First-principles data

* WPt(101) (No. 123): PBE work function φ 5.1 eV
* Zn-ZIF with Cl at the 2-position and H at the 4- and 5-positions of the linker: PBE-D4 K (uniform strain) 8.42 GPa, relative static permittivity εr(0) 2.08, largest pore cavity diameter d_LCD 11.1 angstrom